- C<sub>34</sub>H<sub>24</sub>Te<sub>2</sub> in C2/c: LDA (remark: doubtful: it includes the strain energy of another functional's geometry) enthalpy of formation 0.09 eV/atom
- As2 Cs1 Ge2 K1 in P3m1: PBEsol enthalpy of formation -0.29 eV/atom
- Ba2 Ge1 O4 in Ama2: SCAN (remark: doubtful: it includes the strain energy of another functional's geometry) enthalpy of formation -2.69 eV/atom
- TaNb2ZrS8 in P-6m2: rev-vdW-DF2 enthalpy of formation -1.26 eV/atom
- weberite-type La<sub>3</sub>NbO<sub>7</sub> in Pnma: r2SCAN enthalpy of formation -3.58 eV/atom
- Al5 Ni2 Ti1 in Cm: optB88-vdW (remark: doubtful: it includes the strain energy of another functional's geometry) enthalpy of formation -0.36 eV/atom
- Ru1 W2 in I4/mmm: r2SCAN enthalpy of formation 0.27 eV/atom
- B1 In2 La1 Os2 in P4/mmm: HSE06 (remark: doubtful: it includes the strain energy of another functional's geometry) enthalpy of formation -0.31 eV/atom
- Al4 As1 P1 Sb2 in I-42m: r2SCAN enthalpy of formation -0.42 eV/atom
- Hf3Sn2O10 in R-3m: r2SCAN enthalpy of formation -2.95 eV/atom
- TaNbRuCo3 in R3m: LDA (remark: doubtful: it includes the strain energy of another functional's geometry) enthalpy of formation -0.16 eV/atom
- Fe2AlSi in P4/mmm: r2SCAN enthalpy of formation -0.27 eV/atom
- Pd4Ag2ZnHg in P4/mmm: PBEsol enthalpy of formation -0.23 eV/atom
- LaAl2Si2 in P-3m1: r2SCAN enthalpy of formation -0.47 eV/atom
- TaZnTl2 in P4/mmm: PBEsol enthalpy of formation 0.50 eV/atom
- Ni2 Rh4 Ta1 W1 in P1: GAM (remark: doubtful: it includes the strain energy of another functional's geometry) enthalpy of formation -0.27 eV/atom
- Ag1 B1 Ge1 S4 in I-4: r2SCAN enthalpy of formation -0.39 eV/atom
- Sn5Se6 in R-3m: MACE-MPA-0 (machine-learned potential) (remark: doubtful: it includes the strain energy of another functional's geometry) enthalpy of formation -0.41 eV/atom
- MoSeTe in P-3m1: HSE06+D3(BJ) (remark: doubtful: it includes the strain energy of another functional's geometry) enthalpy of formation -0.50 eV/atom
- Cd1 Hg1 Se1 Te1 in Pmn2<sub>1</sub>: r2SCAN enthalpy of formation -0.44 eV/atom
- Cd2 P1 Sb3 Sn2 in C2: PBEsol enthalpy of formation 0.00 eV/atom
- InCuGeS3 in Ama2: r2SCAN enthalpy of formation -0.39 eV/atom
- Al5 Co3 Ge1 Ru3 in Cmm2: rSCAN (remark: doubtful: it includes the strain energy of another functional's geometry) enthalpy of formation -0.57 eV/atom
- Au1 La2 Li1 O2 Se2 in P-4m2: PBEsol enthalpy of formation -2.24 eV/atom